First-principles data

At the PBE0-D3(BJ)//ωB97X-D3(BJ) level, the gas-phase ion-pair formation e⁻ + Co(SiH3)(CO)2 → Co(CO)2⁺ + SiH3⁻ + e⁻ (remark: not checked against measurements; a ground state's spin is unsure) shows a thermochemical threshold at 0 K of 7.46 eV. According to B2GP-PLYP-D3(BJ)//ωB97X-D3(BJ), the gas-phase dissociative ionization e⁻ + GaMe(OH) → GaMe⁺ + OH + 2 e⁻ (remark: not checked against measurements) has a thermochemical threshold at 0 K of 10.70 eV. At the ωB97M-V//ωB97X-D3(BJ) level, the gas-phase dissociative electron attachment e⁻ + GaMe2(OEt) → GaMe(OEt)⁻ + CH3 (remark: not checked against measurements) shows a thermochemical threshold at 0 K of 1.71 eV. According to PBE0-D3(BJ)//ωB97X-D3(BJ), the gas-phase dissociative electron attachment e⁻ + Rh(OMe) → Rh⁻ + OCH3 (remark: not checked against measurements; an atom's spin-orbit lowering may be too small) has a thermochemical threshold at 0 K of 1.46 eV. At the ωB97M-V//ωB97X-D3(BJ) level, the gas-phase dissociative ionization e⁻ + IrCp(CO)(NH3) → IrCp(NH3) + CO⁺ + 2 e⁻ (remark: not checked against measurements) shows a thermochemical threshold at 0 K of 16.91 eV. According to r²SCAN-D4//ωB97X-D3(BJ), the gas-phase ion-pair formation e⁻ + HfF(NH2) → HfF⁺ + NH2⁻ + e⁻ (remark: not checked against measurements; the spin-orbit correction may lower a closed shell slightly too much) has a thermochemical threshold at 0 K of 10.86 eV. At the CCSD(T)//ωB97X-D3(BJ) level, the gas-phase dissociative electron attachment e⁻ + InMe2(NCO) → InMe(NCO) + CH3⁻ (remark: not checked against measurements) shows a thermochemical threshold at 0 K of 2.64 eV. According to B2GP-PLYP-D3(BJ)//ωB97X-D3(BJ), the gas-phase dissociative electron attachment e⁻ + Ta(NtBu)(OH)3 → Ta(OH)3⁻ + NtBu (remark: not checked against measurements; spin-contaminated) has a thermochemical threshold at 0 K of 6.23 eV. According to PBE0-D3(BJ)//ωB97X-D3(BJ), the gas-phase dissociative ionization e⁻ + Si2H5(NiPr2) → SiH3SiHN(CH(CH3)2)2⁺ + H + 2 e⁻ (parent molecule: (diisopropylamino)disilane) (remark: not checked against measurements) has a thermochemical threshold at 0 K of 9.30 eV. According to B2GP-PLYP-D3(BJ)//ωB97X-D3(BJ), the gas-phase dissociative ionization e⁻ + MgCl(OSiMe3) → Mg(OSiMe3)⁺ (rearranged) + Cl + 2 e⁻ (remark: not checked against measurements) has a thermochemical threshold at 0 K of 11.80 eV. According to CCSD(T)//ωB97X-D3(BJ), the reaction AlF2Br(g) + e⁻ → AlF2(g) + Br⁻(g) (remark: not checked against measurements) has a thermochemical threshold at 0 K of 1.02 eV. At the B2GP-PLYP-D3(BJ)//ωB97X-D3(BJ) level, the gas-phase dissociative ionization e⁻ + Si(CH2tBu)Cl3 → Si(CH2tBu)Cl2⁺ + Cl + 2 e⁻ (remark: not checked against measurements) shows a thermochemical threshold at 0 K of 11.52 eV.